| Formula | Symmetry | Case | Method | Result |
|---|---|---|---|---|
| BeRb2F4(100) surface | Pnma, No. 62 | Rb termination above F | DFT (r2SCAN) | change in distance of the outermost Rb atoms from the slab midplane on relaxation -0.04 angstrom |
| Pd3Rb2Se4 | Fddd, No. 70 | As(Se) center | r2SCAN+rVV10 with HSE06 band edges | luminescence band width at room temperature for capture of an electron by the defect with charge 0 0.25 eV |